[r²SCAN] Zn₂MgCdSe₂Te₂ (Cmm2) (remark: doubtful: it includes the strain energy of another functional's geometry): excess enthalpy over a mechanical mixture of Cmm2 CdZn₃Se₂Te₂ and Cmm2 CdMg₃Se₂Te₂ = 6.018 meV/atom